Q: What does TASK give for O_i near the m-HfO₂(001)/a-SiO₂ interface (5.1 Å into the monoclinic HfO2 from interface 2, bonded to 3 Hf + 1 O at charge +2, bonded to 3 Hf at charge -2) (remark: one site in one model; the defect moves or rebonds away from this site; the same calculation in HSE06 missed its lab check)?
A: The thermodynamic transition level ε(0/-2) referenced to the valence band maximum of monoclinic HfO₂ is 1.09 eV.